DFT results

* N₄ZnZr₈ (I4/m): r2SCAN surface energy of the lowest termination of the easiest face at the N-rich limit 1.68 J/m², work function of the lowest termination of the easiest face at the N-rich limit 3.59 eV
* Hf₂NZr (Cmmm): r2SCAN surface energy of the lowest termination of the easiest face at the N-rich limit 1.90 J/m², work function of the lowest termination of the easiest face at the N-rich limit 4.10 eV
* MgN₅Zr₄ (C2/m), rich: N: r2SCAN surface energy of the lowest termination of the easiest face at the N-rich limit 1.48 J/m²
* CHf₂N (R3̄m): r2SCAN surface energy of the lowest termination of the easiest face at the N-rich limit 1.77 J/m², work function of the lowest termination of the easiest face at the N-rich limit 2.68 eV
* Ti3SiN (Cmcm): r2SCAN surface energy of the lowest termination of the easiest face at the N-rich limit 1.88 J/m², work function of the lowest termination of the easiest face at the N-rich limit 4.05 eV
* Hf₂N₃Sc₂ (C2/m): r2SCAN surface energy of the lowest termination of the easiest face at the N-rich limit 1.77 J/m², work function of the lowest termination of the easiest face at the N-rich limit 3.05 eV
* AlHf₄N₃ (P6₃/mmc): r2SCAN surface energy of the lowest termination of the easiest face at the N-rich limit 1.90 J/m², work function of the lowest termination of the easiest face at the N-rich limit 3.09 eV
* BN₄Zr₅ (Cmcm), rich: N: r2SCAN surface energy of the lowest termination of the easiest face at the N-rich limit 1.45 J/m², work function of the lowest termination of the easiest face at the N-rich limit 1.89 eV
* ScZrN2 (P4/mmm): r2SCAN surface energy of the lowest termination of the easiest face at the N-rich limit 1.55 J/m²
* δ′-dititanium nitride: r2SCAN surface energy of the lowest termination of the easiest face at the N-rich limit 2.06 J/m², work function of the lowest termination of the easiest face at the N-rich limit 3.58 eV
* Hf4ZnN2 (Cmcm): r2SCAN surface energy of the lowest termination of the easiest face at the N-rich limit 1.87 J/m², work function of the lowest termination of the easiest face at the N-rich limit 3.73 eV
* N₄Sc₃Zr₂ (R3̄m): r2SCAN surface energy of the lowest termination of the easiest face at the N-rich limit 1.51 J/m², work function of the lowest termination of the easiest face at the N-rich limit 4.44 eV
* Y4N3 (C2/m), rich: N: r2SCAN surface energy of the lowest termination of the easiest face at the N-rich limit 1.31 J/m²
* Hf₂MgN₃ (Pnma): r2SCAN surface energy of the lowest termination of the easiest face at the N-rich limit 1.51 J/m²
* Sc3Hf4N8 (C2/m): r2SCAN surface energy of the lowest termination of the easiest face at the N-rich limit 1.20 J/m², work function of the lowest termination of the easiest face at the N-rich limit 2.88 eV
* TiTaN (P4/nmm), rich: N: r2SCAN surface energy of the lowest termination of the easiest face at the N-rich limit 1.36 J/m², work function of the lowest termination of the easiest face at the N-rich limit 2.47 eV